With r2SCAN+D4, we obtain for GaOBr (Pca21) a magnetic moment per atom of 0.0 μB/atom.

With r2SCAN, we obtain for Hf<sub>3</sub>Os<sub>2</sub>RhP<sub>3</sub> (No. 38) a density of 13.66 g/cm3, a ΔE vs. competing phases of 35 meV atom⁻¹, an atomization energy per atom of 6.71 eV atom⁻¹ and a total density of states (TDOS) at E<sub>F</sub> of 0.31 per eV per atom.